{"formula": "amorphous SiO2 with 4.1 OH per nm²", "case": "intact adsorbed InCl3, coverage 0.69 per nm²", "xc": "r2SCAN on r2SCAN+rVV10 geometries", "remark": "one small patch, and a learned potential made the glass; the surface is metastable, as it has a lower form", "vacuum level with the adsorbate relative to that of the adsorbate-free surface [eV]": 0.38}
{"formula": "non-crystalline InGaZnO4 carrying 6.9 OH per nm² of surface", "case": "intact adsorbed EtSH, adsorption density 0.86 nm⁻²", "xc": "r2SCAN on r2SCAN+rVV10 geometries", "remark": "one small patch, and a learned potential made the glass; the surface is metastable, as it has a lower form", "vacuum level with the adsorbate relative to that of the adsorbate-free surface [eV]": -0.51}
{"formula": "Si(111), with one H on each top Si atom", "case": "reacted H2O2 (split into 2 × OH (on Si)), coverage 0.87 per nm²", "xc": "r2SCAN on r2SCAN+rVV10 geometries", "remark": "other products may be lower", "vacuum level with the adsorbate relative to that of the adsorbate-free surface [eV]": -0.04}
{"formula": "hydroxylated monoclinic HfO2(-111), with 2.3 terminal OH and 2.3 bridging OH per nm²", "case": "intact adsorbed RuO4, coverage 0.76 per nm²", "xc": "r2SCAN on r2SCAN+rVV10 geometries", "vacuum level with the adsorbate relative to that of the adsorbate-free surface [eV]": 0.22}
{"formula": "non-crystalline Al2O3 carrying 7.2 OH per nm² of surface", "case": "intact adsorbed 1,3-dimethylimidazol-2-ylidene, adsorption density 0.90 nm⁻²", "xc": "r2SCAN on r2SCAN+rVV10 geometries", "remark": "one small patch, and a learned potential made the glass; the surface is metastable, as it has a lower form", "vacuum level with the adsorbate relative to that of the adsorbate-free surface [eV]": -1.31}
{"formula": "β-Si3N4(0001) with 6.0 F and 6.0 NH per nm²", "case": "reacted F2 (split into F (on N) and F (on Si)), adsorption density 0.67 nm⁻²", "xc": "r2SCAN on r2SCAN+rVV10 geometries", "remark": "other products may be lower", "vacuum level with the adsorbate relative to that of the adsorbate-free surface [eV]": 0.30}
{"formula": "hydroxyl-covered monoclinic ZrO2(-111) with a bridging OH density of 4.5 × 10¹⁴ cm⁻²", "case": "reacted BuPO3H2 (split into C4H10O3P (on Zr) and H (on O)), adsorption density 0.75 nm⁻²", "xc": "r2SCAN on r2SCAN+rVV10 geometries", "remark": "other products may be lower", "vacuum level with the adsorbate relative to that of the adsorbate-free surface [eV]": -0.13}